Formula & System & Functional & Remark & ¹¹⁵In quadrupole coupling C_Q (eQV_zz/h) [MHz] \\
\hline
amorphous InGaZnO_x (In/Ga/Zn molar ratio 10/1/1) & In atom (bonded to 6 O; 2.99 Å from the defect) at an O vacancy holding two H (charge 0; as two H on metals; the missing O was bonded to 3 In; nearest metals In at 1.7 Å, In at 2.3 Å, In at 2.3 Å, In at 3.1 Å and In at 3.6 Å) & HSE06 on r2SCAN geometries & such values missed their lab check, which had only other elements; a learned potential made the glass & 198 \\
amorphous InGaZnO_x (In/Ga/Zn molar ratio 4/2/3) & In atom (bonded to 5 O at 2.06 to 2.38 Å), no defects, quench #4 & LAK on r2SCAN geometries & such values missed their lab check, which had only other elements; a learned potential made the glass & 100 \\